Simulation summary

When trigonal BaAg2S2 (P-3m1) is calculated with HSE06, the calculated smallest direct band-gap energy E_g,dir is 2.00 eV and the calculated band gap including spin-orbit coupling is 1.98 eV.
When cubic IrGa2(331) surface (Fm-3m) is calculated with r2SCAN, the surface energy σ is 1.19 J/m2.